{"compound": "Hf1 Mo3 Si8 Ti4", "space_group": "Pmm2", "system": "Ga-on-Si substitution (site 2 of 4), 1/16 substitution", "method": "HSE06 hybrid DFT", "substitution energy E_sub [eV]": 0.2}
{"compound": "Ta2Pd9Te", "space_group": "P4/mmm", "system": "V substituting for Ta, 1 in 4", "method": "MACE-MPA-0 (machine-learned potential)", "substitution energy E_sub [eV]": 0.6}
{"compound": "As2 Rh1 Sc6", "space_group": "P31m", "system": "Ti-on-Sc substitution (12-fold site), 1/18 substitution", "method": "r2SCAN meta-GGA", "substitution energy E_sub [eV]": 0.2}
{"compound": "As1 C2 In1 V4", "space_group": "P6̄m2", "system": "Ti-on-vanadium substitution (site 2 of 2), 1/16 substitution", "method": "DFT-LDA", "remark": "doubtful: it includes the strain energy of another functional's geometry", "substitution energy E_sub [eV]": -0.7}
{"compound": "Bi1 Ti7", "space_group": "I4/mmm", "system": "Mn-on-Ti substitution (next to 4 Bi and 8 Ti), 1/28 substitution", "method": "SevenNet-0 (machine-learned potential)", "substitution energy E_sub [eV]": 0.9}
{"compound": "chalcopyrite copper indium telluride", "system": "Hg-on-Cu substitution, 1/10 substitution", "method": "AM05", "remark": "doubtful: it includes the strain energy of another functional's geometry", "substitution energy E_sub [eV]": 0.4}
{"compound": "ordered Hf₀.₅Ti₀.₅TaGe", "space_group": "I4mm", "system": "Pb-on-Ta substitution, 1/10 substitution", "method": "DFT (PBEsol)", "substitution energy E_sub [eV]": 2.8}
{"compound": "TiS3", "space_group": "P21/m", "system": "Al substituting for S (site 2 of 3), 1 in 24", "method": "DFT-LDA", "remark": "doubtful: it includes the strain energy of another functional's geometry", "substitution energy E_sub [eV]": 0.9}